Simulation summary

crystal & space group & system & method & remark & result \\
\hline
V$_4$AlC$_2$P & P$\bar{6}$m2, #187 & (11$\bar{2}$0) facet, 5.9 Å film & PBEsol & - & density of states N(E) averaged over approximately E$_F$ ± 0.2 eV 0.913 states/eV per atom \\
HgZn$_4$SeTe$_4$ & R3m, #160 & (11$\bar{2}$0) facet, 4.3 Å film & r2SCAN & - & E$_{vac}$ − E$_{VBM}$ 5.63 eV \\
ScAgF$_4$ & P2$_1$/c, #14 & (010) facet, 5.2 Å film & HSE06 & - & electron affinity 2.72 eV \\
Hf$_4$CN$_3$ & P$\bar{3}$m1, #164 & (11$\bar{2}$0) facet, 7.9 Å film & r²SCAN+D3(BJ)-ATM & - & density of states N(E) averaged over approximately E$_F$ ± 0.2 eV 0.486 states/eV per atom \\
Ca$_2$MgRh$_3$ & - & (10$\bar{1}$0)-oriented film, about 10 Å thick (on the ordered crystal's own axes), with La for the outermost Ca & HISS & - & work function Φ 2.73 eV \\
ScZrRuAg & P4mm & (110) surface, 9.0 Å film & HSEsol+SOC & - & computed energy gap 0.00 eV \\
InGa$_3$Se$_3$S & Pm, #6 & 2D slab, 2 layers & r²SCAN+D4 & doubtful & E$_{vac}$ − E$_{VBM}$ 5.93 eV \\
Sc2TeS & P63/mmc & neutral Sc vacancy, 32-atom cell, from the pure elements & PBEsol & - & ΔE$_f$ 1.96 eV \\